Simulation summary

Li3Al2GaO6 in Cm; DFT-PBEsol; compression modulus 88 GPa
In2AlAsSb2 in I-4m2, neutral In self-interstitial (In_i), 30-atom simulation cell, with respect to the elemental phases; rMS-RPBEl (remark: doubtful: it includes the strain energy of another functional's geometry); formation energy 2.09 eV
ScVAu4 in P4/mmm, (110) surface, 9.7 Å film; DFT (r2SCAN); work function Φ 4.31 eV
GaAl2P3 in Cmc21, (110) surface, 7.6 Å film; HISS+SOC; electron affinity 3.58 eV
KNa2CrO4 in I-42m, (100) surface, 5.7 Å film; r²SCAN+rVV10; E_vac − E_VBM 3.72 eV
RbKNaLiTe2 in Pmm2; DFT (r2SCAN) (remark: doubtful); hole eff. mass (directional harmonic avg.) 1.024 m0
Mg2SeI2 in R-3m, two-dimensional (2D) nanosheet, 1-layer; HSE06+D3; conduction-band effective mass 0.30 m0
Sc2BiSbTe6, two-dimensional (2D) nanosheet; LAK (remark: doubtful); E_vac − E_VBM 5.98 eV
CoCuAl4 in P3m1, neutral Al monovacancy (VAl) (next to 12 Al), 24-atom simulation cell, with respect to the elemental phases; PET-OMat-S (machine-learned potential); formation energy 0.66 eV
Au3In3BiSb2 in P3m1; DFT (r2SCAN); length of lattice vector a 4.653 Å; c-axis length 12.28 Å
HfPd2Ag in P4/mmm, neutral Ag vacancy, 32-atom cell, from the pure elements; hybrid DFT (HSE06) (remark: doubtful: it includes the strain energy of another functional's geometry); formation energy 1.05 eV
KScSe2, (11-20)-oriented slab, film thickness ~14 Å, plane indexed on the ordered lattice; DFT (r2SCAN); E_vac − E_VBM 4.60 eV